Computed values

We ran r²SCAN on an O atom (bonded to 1 In, 1 Ga and 1 Zn; 3.35 Å from the defect) at an O vacancy holding one H (charge +1; as H on metal; the missing O was bonded to 2 In, 1 Ga and 1 Zn; nearest metals Ga at 1.9 Å, In at 2.3 Å, Zn at 2.5 Å, In at 2.7 Å and In at 3.9 Å) in amorphous In-Ga-Zn-O (In:Ga:Zn = 4:1:1) (remark: such values missed their lab check; a learned potential made the glass) and found that its C_Q (e²qQ/h) of ¹⁷O is 5.83 MHz and its asymmetry ηQ of the quadrupole coupling tensor is 0.35.